DFT results

OH-terminated amorphous SiO2 (4.1 OH nm⁻²), reaction O-H* + HfCl4 → O-HfCl3* + HCl at a full inhibitor layer of benzoic acid (bound by PhCOOH + OH* → C7H5O2* + H2O; 3.4 per nm²), cell footprint 1.45 nm², gas pressure set to 10 Pa | transition-state theory on ωB97M-V//r²SCAN+rVV10 (remark: not checked against measurements; one patch of a glass that a learned potential made; the slab has a lower form; with estimated vibrations) | log10 of the net rate per site in s⁻¹ at 150 °C, ignoring competing reactions: -9.7 | log10 of the net rate per site in s⁻¹ at 250 °C, ignoring competing reactions: -7.9 | log10 of the net rate per site in s⁻¹ at 350 °C, ignoring competing reactions: -6.8
clean Cu(111), reaction [C5H4N]* + Ru(tmm)(CO)3 → [C5H4N]Ru(tmm)(CO)2* + CO (Ru(tmm)(CO)3 = tricarbonyl(trimethylenemethane)ruthenium) at a full inhibitor layer of pyridine (bound by pyridine → C5H4N* + ½ H2; 4.7 per nm²), less one molecule per cell,, cell footprint 1.48 nm², gas pressure set to 10 Pa | transition-state theory on rev-vdW-DF2//r²SCAN+rVV10 (remark: not checked against measurements; from a constrained structure, not a true saddle; the final products' energy is unknown; with estimated vibrations) | log10 of the net rate per site in s⁻¹ at 150 °C, ignoring competing reactions: -34.2 | log10 of the net rate per site in s⁻¹ at 250 °C, ignoring competing reactions: -27.9 | log10 of the net rate per site in s⁻¹ at 350 °C, ignoring competing reactions: -23.6
amorphous HfO2 with 6.7 OH per nm², reaction Hf(NMe2)4 → HfC8H24N4(H)* (in which the surface's O-H bond parts, with what it took from the surface in brackets; Hf(NMe2)4 = tetrakis(dimethylamido)hafnium) at a full inhibitor layer of isopropanol (bound by iPrOH + OH* → C3H7O* + H2O; 5.0 per nm²), less one molecule per cell,, 1.19 nm² cell, gas at 10 Pa | transition-state theory on HSE06-D3(BJ)//r²SCAN+rVV10 (remark: not checked against measurements; one patch of a glass that a learned potential made; the product can fall back, so it assumes a further step that takes 1 s; with estimated vibrations) | log10 of the net rate per site in s⁻¹ at 150 °C, ignoring competing reactions: -25.7 | log10 of the net rate per site in s⁻¹ at 250 °C, ignoring competing reactions: -24.8 | log10 of the net rate per site in s⁻¹ at 350 °C, ignoring competing reactions: -24.1
clean W(110), reaction Hf(NMe2)4 → C8H23HfN4* + H* (by C-H scission; Hf(NMe2)4 = tetrakis(dimethylamido)hafnium) at a full inhibitor layer of (dimethylamino)dimethyl(octyl)silane (bound by SiMe2(nOct)(NMe2) → SiC11H26N* + CH3*; 1.3 per nm²), cell footprint 1.48 nm², gas pressure set to 10 Pa | transition-state theory on r²SCAN+rVV10 (remark: not checked against measurements; assumes that the H is carried off; with estimated vibrations) | log10 of the net rate per site in s⁻¹ at 150 °C, ignoring competing reactions: -8.3 | log10 of the net rate per site in s⁻¹ at 250 °C, ignoring competing reactions: -8.0 | log10 of the net rate per site in s⁻¹ at 350 °C, ignoring competing reactions: -7.8
clean Ru(0001), reaction RuO4 → RuO3* + O* at a full inhibitor layer of octylphosphonic acid (bound by OctPO3H2 → PC8H18O3* + ½ H2; 5.7 per nm²), less one molecule per cell,, cell footprint 1.57 nm², gas pressure set to 10 Pa | transition-state theory on optB88-vdW//r²SCAN+rVV10 (remark: not checked against measurements; a structure isn't fully relaxed; from a constrained structure, not a true saddle; other bonds change too; the adsorbed precursor is ionized, so this holds only at about one per cell; the reference layer relaxed to a lower form; the top may be a constrained point on the way into the layer; with estimated vibrations) | log10 of the net rate per site in s⁻¹ at 150 °C, ignoring competing reactions: 4.3 | log10 of the net rate per site in s⁻¹ at 250 °C, ignoring competing reactions: 4.3 | log10 of the net rate per site in s⁻¹ at 350 °C, ignoring competing reactions: 4.2
clean (100)-oriented TiN surface, reaction [C6H5N]H* + AlHMe2 → [C6H5N]AlHMe* + CH4 (AlHMe2 = hydridodimethylaluminium) at a full inhibitor layer of aniline (bound by aniline → C6H6N* + ½ H2; 4.5 per nm²), cell footprint 1.78 nm², gas pressure set to 10 Pa | transition-state theory on rev-vdW-DF2//r²SCAN+rVV10 (remark: not checked against measurements; from a constrained structure, not a true saddle; the top may be a constrained point on the way into the layer; with estimated vibrations) | log10 of the net rate per site in s⁻¹ at 150 °C, ignoring competing reactions: -10.7 | log10 of the net rate per site in s⁻¹ at 250 °C, ignoring competing reactions: -9.1 | log10 of the net rate per site in s⁻¹ at 350 °C, ignoring competing reactions: -8.0